Calculated properties

Fe<sub>2</sub>PtB<sub>2</sub> (P4/mbm, no. 127) | HSE | calculated band gap E<sub>g</sub>: 0.00 eV
SrCoSb (P6<sub>3</sub>/mmc, no. 194) | r²SCAN (remark: doubtful: the run may have ended in a false, metastable or unconverged electronic or spin state) | average volume per atom: 25.1 Å³/atom